Formula & Space group & Case & Theory & Remark & Result \\
\hline
trigonal K₂Sb₂TiS₆ & P3̄ & - & PBEsol & without LO-TO splitting & ω_max(Γ) 310 1/cm \\
orthorhombic Pb₃HfSn₂O₉ & Cmmm & - & PBE & - & calculated lowest direct band-gap energy E_dir 2.713 eV \\
rhombohedral Ta₄MoC₅ & R3̄m & - & r²SCAN+rVV10 & - & electronic DOS in a window of about ±0.2 eV centered on the Fermi energy 0.350 states/eV per atom \\
W3MoTe8 & Pmm2 & -1.5% biaxial strain in the (010) plane & PBE & - & directional harmonic mean hole mass ⟨1/mh*⟩⁻¹ 0.540 m_e \\
tetragonal Y₂MnCoPb₂ & P4̄m2 & - & MACE-MPA-0 (machine-learned potential) & without LO-TO splitting & ω_max(Γ) 179 1/cm \\
rhombohedral ordered Sc₀.₅Al₀.₅N & R3̄m & uniaxial ε_[112̄0] = +3%, ε⊥ = 0 & HSE06 & - & calculated band gap 1.90 eV \\
Pd4Au3Ag2Sn3 & P-3m1 & +2.4% biaxial strain in the (11-20) plane & PET-OMat-S (machine-learned potential) & - & energy difference ΔE with respect to the unstrained lattice 7.005 meV per atom; avg. in-plane stress (+ = tension) 2.386 GPa \\
cubic TaPd₃ & Pm3̄m & - & WC & - & lowest Γ-point phonon frequency excluding acoustic modes (imaginary reported as negative) 110.2 1/cm \\